First-principles data

| Crystal | Symmetry | Functional | Result |
|---|---|---|---|
| Bi6TiO8(PO4)2 | C2 | DFT (r2SCAN) | K 58.4 GPa |
| Sc3Rh2In4 | P-6 | DFT (r2SCAN) | plasma energy 2.51 eV; vF,rms 3.28 ×10⁵ m/s; ρ·λ 26.8 ×10⁻¹⁶ Ω m²; min. plasma freq. 1.92 eV; maximum plasma frequency 3.41 eV; ρ0λ along the best axis 13.8 ×10⁻¹⁶ Ω m² |